Within transition-state theory on HSE06-D3(BJ)//r2SCAN+rVV10, MoCl5 adsorbed on a full inhibitor layer of (dimethylamino)trimethylsilane (bound by SiMe3(NMe2) + H* → SiC3H9* + C2H7N; 2.5 per nm²) on amorphous HfO<sub>2</sub> with 6.7×10¹⁴ OH/cm² (1.19 nm² cell, gas at 10 Pa) (remark: not checked against measurements; one patch of a glass that a learned potential made; with estimated vibrations) is found to have a lg θ<sub>eq</sub> for molecular adsorption at 400 °C, with no reactions considered of -6.5.
Benzaldehyde adsorbed on a-Si<sub>3</sub>N<sub>4</sub> with 4.3 NH<sub>2</sub>/nm² and 4.3 NH/nm² (1.16 nm² cell, gas at 10 Pa) was studied in transition-state theory on ωB97M-V//r2SCAN+rVV10 (remark: not checked against measurements; one patch of a glass that a learned potential made; the slab has a lower form), where its lg θ<sub>eq</sub> for molecular adsorption at 250 °C, with no reactions considered equals -5.8.
Within transition-state theory on rev-vdW-DF2//r2SCAN+rVV10, bis(cyclopentadienyl)dihydridomolybdenum adsorbed on a full inhibitor layer of acetylacetone (enol) (bound by Hacac → C5H7O2* + ½ H2; 3.3 per nm²) on Mo (110), bare (1.54 nm² cell, gas at 10 Pa) (remark: not checked against measurements; with estimated vibrations) is found to have a lg θ<sub>eq</sub> for molecular adsorption at 250 °C, with no reactions considered of -8.9.
Tricarbonyl(cycloheptatriene)molybdenum adsorbed on a full inhibitor layer of butylphosphonic acid (bound by BuPO3H2 + OH* → PC4H10O3* + H2O; 5.4 per nm²), less one molecule per cell, on amorphous Al2O3 with 7.2 OH per nm² (1.11 nm² cell, gas at 10 Pa) was studied in transition-state theory on rev-vdW-DF2//r2SCAN+rVV10 (remark: not checked against measurements; one patch of a glass that a learned potential made; the reference layer relaxed to a lower form; the slab has a lower form; with estimated vibrations), where its lg θ<sub>eq</sub> for molecular adsorption at 250 °C, with no reactions considered equals -8.3.
Bis(2,4-dimethylpentadienyl)ruthenium adsorbed on amorphous TiO2 with 4.1 OH per nm² (1.46 nm² cell, gas at 10 Pa) was studied in transition-state theory on HSE06-D3(BJ)//r2SCAN+rVV10 (remark: not checked against measurements; one patch of a glass that a learned potential made), where its lg θ<sub>eq</sub> for molecular adsorption at 250 °C, with no reactions considered equals -0.3.
Tricarbonyl(trimethylenemethane)ruthenium adsorbed on a full inhibitor layer of butyltrihydroxysilane (bound by Si(nBu)(OH)3 → SiC4H11O3* + ½ H2; 5.6 per nm²), less one molecule per cell, on bare TiN(100) (1.78 nm² cell, gas at 10 Pa) was studied in transition-state theory on rev-vdW-DF2//r2SCAN+rVV10 (remark: not checked against measurements; with estimated vibrations), where its lg θ<sub>eq</sub> for molecular adsorption at 250 °C, with no reactions considered equals -9.1.
Tetrakis(dimethylamido)hafnium adsorbed on a full inhibitor layer of butylphosphonic acid (bound by BuPO3H2 + H* → PC4H10O3* + H2; 5.1 per nm²), less one molecule per cell, on H-capped silicon (100)-(2×1) surface, one H on each atom of the dimers (1.18 nm² cell, gas at 10 Pa) was studied in transition-state theory on optB88-vdW//r2SCAN+rVV10 (remark: not checked against measurements; with estimated vibrations), where its lg θ<sub>eq</sub> for molecular adsorption at 250 °C, with no reactions considered equals -6.7.
Within transition-state theory on rev-vdW-DF2//r2SCAN+rVV10, tetrakis(dimethylamido)hafnium adsorbed on a full inhibitor layer of methanesulfonic acid (bound by MeSO3H + OH* → CH3SO3* + H2O; 3.4 per nm²), less one molecule per cell, on amorphous SiO<sub>2</sub> with 4.1×10¹⁴ OH/cm² (1.45 nm² cell, gas at 10 Pa) (remark: not checked against measurements; one patch of a glass that a learned potential made; the slab has a lower form; with estimated vibrations) is found to have a lg θ<sub>eq</sub> for molecular adsorption at 250 °C, with no reactions considered of -13.6.